Calculated properties

Task: estimate the GGA-PBEsol result for NiAsSe (space group Pmn2_1).
Answer: bulk modulus 120 GPa

Task: estimate the optB88-vdW result for chalcopyrite-type ZnSnSb2 (+1.5% (110) biaxial strain, out-of-plane dimension fixed).
Answer: energy relative to the unstrained cell 4.262 meV/atom and mean in-plane stress, positive in tension 1.397 GPa

Q: What does r²SCAN give for Ru2RhAl3 (space group Cmmm) (constrained to the Ru2NiAl3 lattice)?
A: The calculated band gap is 0.00 eV.

Q: What does HSE give for Al7P2As3N2 (space group R3m)?
A: The volume is 18.3 Å³ per atom.

Q: What does HSE give for TiO (space group P-62m) (+4.5% biaxial strain in the (0001) plane, other dimensions held)?
A: The calculated band gap is 0.00 eV.

Task: estimate the HSE result for Hf3Se (space group Cmcm) (constrained to the Ti3Se lattice).
Answer: density of states within about 0.2 eV of the Fermi level 0.298 states/eV per atom

Task: estimate the OFR2 result for ordered PbGe0.5Si0.5 (space group P3m1) (constrained to the Sn2GeSi lattice).
Answer: density of states within about 0.2 eV of the Fermi level 0.285 states/eV per atom

Task: estimate the LDA result for VCu2Al (space group Fm-3m) (remark: doubtful: it includes the strain energy of another functional's geometry).
Answer: formation energy -0.03 eV per atom

Task: estimate the HSE result for PdNiGe (space group P4/nmm).
Answer: volume 13.4 Å³ per atom

Experimentally, unstrained TiCo2Al (L2_1, Fm-3m) has a saturation moment per atom of 0.175 μB.
Q: What does vdW-DF-cx give for L21 TiCo2Al (-1% axial strain in the [110] direction)?
A: The magnetic moment is 0.23 μB per atom.

Task: estimate the GGA-PBEsol result for HfTiWN3 (space group I4mm).
Answer: lowest optical phonon at the zone centre (negative if imaginary) 58.36 cm⁻¹

Q: What does PET-MAD-S 1.6 (machine-learned potential) give for SrZn2F6 (space group P-31m) (-2% axial strain in the [1-100] direction)?
A: The energy relative to the unstrained cell is 1.074 meV/atom and the uniaxial stress, positive in tension is -1.185 GPa.

Task: estimate the HSE result for Al3NAs2 (space group I-4m2) (+4.5% biaxial strain in the (001) plane, other dimensions held).
Answer: calculated band gap 1.14 eV

Experimentally, CrTe (P63/mmc) has an ordered moment of 2.45 μB (NiAs type, for Cr).
Task: estimate the r²SCAN result for NiAs-type CrTe (space group P6_3/mmc).
Answer: density of states within about 0.2 eV of the Fermi level 0.363 states/eV per atom, spin polarisation near the Fermi level 99.83 % and largest spin moment on one atom 3.995 μB

Task: estimate the GGA-PBEsol result for CuBi2ReO6 (space group C2/m) (remark: without LO-TO splitting).
Answer: highest zone-center phonon 755 cm⁻¹

Task: estimate the HSE result for ordered Si0.75Ge0.25 (space group Fm-3m) (constrained to the Ga3Ge lattice).
Answer: calculated band gap 0.00 eV

Task: estimate the TASK result for Ca2In2I5Cl (space group Amm2).
Answer: electron effective mass 1.70 electron masses

Q: What does SOGGA give for CdHg2STe2 (space group C222)?
A: The calculated band gap is 0.00 eV.

Q: What does r²SCAN give for Zr3N (space group P6_322)?
A: The density is 6.522 g/cm³, the mean distance to the nearest neighbour is 2.267 Å, the lattice constant a is 5.665 Å, the lattice constant c is 5.271 Å and the mean distance from Zr to its 2 nearest neighbours is 2.267 Å.

Task: estimate the optB88-vdW result for LaNiZnGa2 (space group I-4m2).
Answer: density of states within about 0.2 eV of the Fermi level 0.791 states/eV per atom

Task: estimate the PBEsol+U result for ScAuF6 (space group R-3).
Answer: calculated band gap 0.00 eV

Q: What does HSE give for Zr4CN (space group Cmmm) ((010) in-plane biaxial strain of -1%)?
A: The volume is 16.2 Å³ per atom.

Q: What does HSE give for CaIrNiP2 (space group I-4m2)?
A: The calculated band gap is 0.00 eV.

Task: estimate the r²SCAN result for tetragonal Mn3Ga (-2% axial strain in the [001] direction) (remark: without LO-TO splitting).
Answer: highest zone-center phonon 261 cm⁻¹